Formula & Case & Method & Remark & Result \\
\hline
formation of Ni(TMEDA)Cl* and AlCl3* from Ni(TMEDA)Cl2* and AlCl2* over Al/Ni-terminated NiAl(110) & tmeda: tetramethylethylenediamine & harmonic transition-state theory on rev-vdW-DF2 & this method missed its lab check on barriers; the saddle is only one stage's, and another may be higher; DFT didn't follow the whole path & log10 of the reverse rate constant in s⁻¹ at 300 °C, per site at unit coverages 0.3 \\
conversion of MoO(NH$_2$)Cl$_4$* and H* to MoO(NH$_2$)Cl$_3$* and HCl* on the mixed Mo–N termination of β-Mo$_2$N(001) & - & harmonic transition-state theory on r2SCAN+rVV10//rev-vdW-DF2 & the same calculation in rev-vdW-DF2 missed its lab check on barriers; a much lower path may exist; only an estimate, as no saddle converged & log10 of the reverse rate constant in s⁻¹ at 300 °C, per site at unit coverages -2.7 \\
O$_3$(ad) → O$_2$(ad) + O(ad) on Cp/Ru(0001) (Cp precoverage 1.9 × 10¹⁴ cm⁻²) & 1.59 nm² cell & harmonic transition-state theory on optB88-vdW//rev-vdW-DF2 & the same calculation in rev-vdW-DF2 missed its lab check on clean surfaces' barriers; an adsorbed state may be short-lived; no saddle, as the path falls straight to the products; may be too fast, as any rise to the separated fragments isn't counted; a reactant or product has no intact minimum & log10 of the reverse rate constant in s⁻¹ at 300 °C, per site at unit coverages -12.6 \\
Ti(CH$_3$)Cl$_2$* + AlH$_3$Cl* -> TiH(CH$_3$)Cl$_2$* + AlH$_2$Cl* on γ-TiAl(110) with Al termination & - & harmonic transition-state theory on r2SCAN+rVV10//rev-vdW-DF2 & the same calculation in rev-vdW-DF2 missed its lab check on barriers; a bond is so stretched that an adsorbate may be little more than its pieces; no saddle, as the path falls straight to the products; the slab's lower magnetic state isn't used & log10 of the reverse rate constant in s⁻¹ at 300 °C, per site at unit coverages 10.8 \\
AlI$_2$ + CoCl$_2$ → AlClI$_2$ + CoCl reaction with all species adsorbed on Al/Co-terminated CoAl(110) & - & harmonic transition-state theory on RPBE//rev-vdW-DF2 & an adsorbate has partly split; the program warned about an electronic state; close to its periodic image, so may depend on the cell's size; only an estimate, as no saddle converged; further bonds break past the saddle & log10 of the reverse rate constant in s⁻¹ at 300 °C, per site at unit coverages 4.4 \\
surface reaction HCOOH_ads → COOH_ads + H_ads on Mo(110) with 7.1 × 10¹⁴ cm⁻² of preadsorbed F & 1.12 nm² cell & harmonic transition-state theory on RPBE//rev-vdW-DF2 & the barrier may be too high, as the path starts above the reactants' lowest state; the layer rearranges into a higher form than its reference, and a lower one may exist & log10 of the reverse rate constant in s⁻¹ at 300 °C, per site at unit coverages 5.6 \\
decomposition of Si$_3$H$_8$* into SiH$_3$SiH$_2$SiH$_2$* and H* over the Mo/Si-terminated (110) facet of MoSi$_2$ in its tetragonal phase & - & harmonic transition-state theory on rev-vdW-DF2 & this method missed its lab check on barriers; a bond is so stretched that an adsorbate may be little more than its pieces; it probably has a faster way to split & log10 of the reverse rate constant in s⁻¹ at 300 °C, per site at unit coverages 3.3 \\
surface decomposition of SiBrCl$_3$* to SiCl$_3$* + Br* on the Si termination of TaSi$_2$(10-12) & - & harmonic transition-state theory on RPBE//rev-vdW-DF2 & - & log10 of the reverse rate constant in s⁻¹ at 300 °C, per site at unit coverages 0.5; log10 of the reactive sticking probability at 300 °C -12.2 \\
splitting of adsorbed SiI$_3$N(C(CH$_3$)(NCH$_3$))(CH$_3$) into surface-bound SiI$_3$ and N,N'-dimethylacetamidinate fragments on the CoSi$_2$(111) face terminated by silicon & Me-amd: N,N'-dimethylacetamidinate & harmonic transition-state theory on r2SCAN+rVV10//rev-vdW-DF2 & the same calculation in rev-vdW-DF2 missed its lab check on barriers; only an estimate, as no saddle converged & log10 of the reverse rate constant in s⁻¹ at 300 °C, per site at unit coverages -9.2; log10 of the reactive sticking probability at 300 °C -5.8 \\
the reaction SiI3* → SiI2* + I* on Si-terminated tetragonal WSi2(112) & - & harmonic transition-state theory on rev-vdW-DF2 & this method missed its lab check on barriers; a pose with a barely broken bond is lower & log10 of the reverse rate constant in s⁻¹ at 300 °C, per site at unit coverages 5.8 \\
reaction Pt(MeCp)(CH3)2* → Pt(CH3)2* + (MeCp)* on Si-terminated PtSi(011) (axes b < a < c) & - & harmonic transition-state theory on r2SCAN+rVV10//rev-vdW-DF2 & the same calculation in rev-vdW-DF2 missed its lab check on barriers; a pose with a barely broken bond is lower; the barrier may be far too high, as the path may not begin at the reactant's lowest pose & log10 of the reverse rate constant in s⁻¹ at 300 °C, per site at unit coverages -0.7 \\
I2* → 2 I* on W(110) & - & harmonic transition-state theory on rev-vdW-DF2 & this method missed its lab check on barriers; no saddle, as the path falls straight to the products; a reactant or product has no intact minimum & log10 of the reverse rate constant in s⁻¹ at 300 °C, per site at unit coverages 7.6 \\
breakdown of Co(CH$_2$CHCH)(CO)$_3$ already adsorbed on cobalt (0001) into Co(CO)$_3$* and CH$_2$CHCH* & - & harmonic transition-state theory on RPBE//rev-vdW-DF2 & a ligand is bound by another atom than usual; the saddle is mainly another motion than the bond's breaking & log10 of the reverse rate constant in s⁻¹ at 300 °C, per site at unit coverages 10.7 \\
the reaction NH3* → NH2* + H* on Rh(111) precovered with 6.0 N per nm² & 1.01 nm² cell & harmonic transition-state theory on RPBE//rev-vdW-DF2 & the layer rearranges into a lower form than its reference; the layer has a lower arrangement that the search missed & log10 of the reverse rate constant in s⁻¹ at 300 °C, per site at unit coverages 5.5 \\
elementary step RuH$_2$(PF$_3$)$_4$* + * → RuH$_2$(PF$_3$)$_3$* + PF$_3$* on Al-terminated RuAl(100) & - & harmonic transition-state theory on optB88-vdW//rev-vdW-DF2 & the same calculation in rev-vdW-DF2 missed its lab check on barriers; an adsorbate has partly split; only an estimate, as no saddle converged & log10 of the reverse rate constant in s⁻¹ at 300 °C, per site at unit coverages -9.6 \\
decomposition of chemisorbed or physisorbed AlH$_2$I to surface-bound AlH$_2$ and I on Al/Rh-terminated RhAl(110) & - & harmonic transition-state theory on r2SCAN+rVV10//rev-vdW-DF2 & the same calculation in rev-vdW-DF2 missed its lab check on barriers; the barrier may be far too high, as the path may not begin at the reactant's lowest pose; the saddle is mainly another motion than the bond's breaking & log10 of the reverse rate constant in s⁻¹ at 300 °C, per site at unit coverages 3.9; log10 of the reactive sticking probability at 300 °C 0.0 \\
the reaction Al(C2H5)2(Cp)* → Al(C2H5)(Cp)* + C2H5* on Al-terminated Al3Ti(110) & - & harmonic transition-state theory on RPBE//rev-vdW-DF2 & the barrier may be far too high, as the path may not begin at the reactant's lowest pose; the saddle is mainly another motion than the bond's breaking & log10 of the reverse rate constant in s⁻¹ at 300 °C, per site at unit coverages 5.3; log10 of the reactive sticking probability at 300 °C -11.7 \\
reaction SiIN(CH3)2* → N(CH3)2* + SiI* on Si/Ti-terminated C54-TiSi2(131) (axes a < b < c) & - & harmonic transition-state theory on RPBE//rev-vdW-DF2 & the surface itself rearranges; the barrier may be far too high, as the path may not begin at the reactant's lowest pose & log10 of the reverse rate constant in s⁻¹ at 300 °C, per site at unit coverages 5.7 \\
the reaction AlH(CH3)2* → AlH(CH3)* + CH3* on Al-terminated θ-CuAl2(001) precovered with 21.9 Cu per nm² & 1.46 nm² cell & harmonic transition-state theory on r2SCAN+rVV10//rev-vdW-DF2 & the same calculation in rev-vdW-DF2 missed its lab check on clean surfaces' barriers; the surface itself rearranges; a bond is so stretched that an adsorbate may be little more than its pieces; the layer rearranges into a lower form than its reference; an adsorbed state may be short-lived; the layer has a lower arrangement that the search missed; counts from the reactant's rearranged layer; the top may be too high, as its layer is in a higher form than the reactant's; the layer is metastable & log10 of the reverse rate constant in s⁻¹ at 300 °C, per site at unit coverages 10.5 \\
elementary step SiIOCH$_3$* + * → CH$_3$O* + SiI* on Si-terminated NbSi$_2$(10-12) & - & harmonic transition-state theory on optB88-vdW//rev-vdW-DF2 & the same calculation in rev-vdW-DF2 missed its lab check on barriers; a pose with a barely broken bond is lower; the barrier may be too low, as DFT didn't follow the whole path & log10 of the reverse rate constant in s⁻¹ at 300 °C, per site at unit coverages 5.9 \\
IrCl3* dissociation to IrCl2* + Cl* at the (111) surface of iridium & - & harmonic transition-state theory on r2SCAN+rVV10//rev-vdW-DF2 & the same calculation in rev-vdW-DF2 missed its lab check on barriers; a bond is so stretched that an adsorbate may be little more than its pieces; it probably has a faster way to split & log10 of the reverse rate constant in s⁻¹ at 300 °C, per site at unit coverages 6.0 \\
the reaction HCO* → CH* + O* on Co/Si-terminated CoSi(100) precovered with 13.7 Si per nm² & 1.17 nm² cell & harmonic transition-state theory on r2SCAN+rVV10//rev-vdW-DF2 & the same calculation in rev-vdW-DF2 missed its lab check on clean surfaces' barriers; the barrier may be far too high, as the path may not begin at the reactant's lowest pose; the slab's lower magnetic state isn't used & log10 of the reverse rate constant in s⁻¹ at 300 °C, per site at unit coverages -10.7 \\
decomposition of chemisorbed or physisorbed AlHF to surface-bound AlF and H on Al/Ir-terminated IrAl(110) & - & harmonic transition-state theory on r2SCAN+rVV10//rev-vdW-DF2 & the same calculation in rev-vdW-DF2 missed its lab check on barriers & log10 of the reverse rate constant in s⁻¹ at 300 °C, per site at unit coverages 11.1 \\
C$_2$H$_6$* dissociation to C$_2$H$_5$* + H* at the (111) surface of copper & - & harmonic transition-state theory on RPBE//rev-vdW-DF2 & - & log10 of the reverse rate constant in s⁻¹ at 300 °C, per site at unit coverages 8.9; log10 of the reactive sticking probability at 300 °C -18.3 \\